DFT results

[r2SCAN+rVV10] Al2WSiON4 (P63mc): net magnetic moment = 0.00 μB/atom
[DFT (r2SCAN)] AlTaN2 (P63/mmc): bulk modulus = 321 GPa
[isotropic Eliashberg theory in r2SCAN] Al3S4 (Fd-3m), spin-orbit: if heavy: superconducting temperature by isotropic Eliashberg theory = 0.4 K
[r2SCAN+U with independent particles and r2SCAN+U's gap, at long wavelengths] CaCu2O4 (I41/a): long-wave birefringence by independent particles = 0.722, long-wave refractive index by independent particles = 2.92
[r2SCANh] Mg4Si3As6Te (R3): electronic permittivity = 7.93, lowest optical vibration at Γ = 70 cm⁻¹, highest vibration at Γ, with the longitudinal shift = 410 cm⁻¹
[DFT (r2SCAN)] Bi8TiF6 (P1), (101) face (remark: perhaps lowered by a distortion): surface energy = 0.13 J/m2
[DD-RSH-CAM with spin-orbit coupling] Cs3SrSiS4I (P21/c): calculated excess of the least direct gap over the band gap by DD-RSH-CAM = 0.00 eV
[r2SCAN+rVV10] Bi2Sn2S5 (P-3m1): shear modulus = 24 GPa, Young's modulus = 61 GPa
[DFT (r2SCAN)] PrOs4P12 (Im-3): spin polarisation of the current, negative for the minority spin = 0.00 %, lowest plasma frequency of any direction = 1.69 eV, highest plasma frequency of any direction = 1.69 eV, resistivity times mean free path = 45.4 10⁻¹⁶ Ω m², resistivity times mean free path, along the best axis = 45.4 10⁻¹⁶ Ω m², resistivity times mean free path, along the worst axis = 45.4 10⁻¹⁶ Ω m²
[DFT (r2SCAN)] Hf6Fe15Ga8 (Fm-3m): largest atomic moment = 2.33 μB, magnetisation = 0.67 T, size of the spin polarisation at Fermi level = 5 %, lead of parallel spins over the best other order = -23.4 meV per magnetic atom
[hybrid DFT (HSE06)] TlPbAl3SiO8 (Pc), temperature: 300: lattice thermal conductivity in HSE06 at 300 K in the best direction = 1.48 W/(m K), mean lattice thermal conductivity with one isotope of each element at 300 K by the Boltzmann equation in HSE06 = 1.38 W/(m K), share of the heat-carrying phonons' scattering that is by four-phonon collisions at 300 K by the Boltzmann equation in HSE06 = 23.4 %, free path beyond which half of the heat is carried at 300 K by the Boltzmann equation in HSE06 = 1.3 nm, lattice thermal conductivity along a at 300 K by the Boltzmann equation in HSE06 = 1.40 W/(m K), lattice thermal conductivity along b at 300 K by the Boltzmann equation in HSE06 = 1.48 W/(m K)
[DFT (r2SCAN)] Hf3Ti2Si3B (P63/mcm): formation energy = -0.87 eV/atom
[DFT (r2SCAN)] NaBaN (P213): volume = 21.8 Å³/atom
[Boltzmann equation in r2SCAN] Cu2In2Mo9Se11 (C2/c), temperature: 300: mean width of the phonons, as a share of their frequency, in r2SCAN at 300 K = 4.6 %, share of the lattice thermal conductivity that is tunnelling between modes in r2SCAN at 300 K = 51 %
[r2SCAN, of the electrons alone, at long wavelengths] Cu3In2AlO6 (C2/m): birefringence = 0.240, refractive index = 2.249
[phonons at Γ and the response to a field (r2SCAN)] Au3Ge2Si3P6 (I-43m), temperature: 900, bands: hse06, carriers: holes, doping: 19: static permittivity, as AMSET was given it = 24.1, polar phonon's effective energy = 13 meV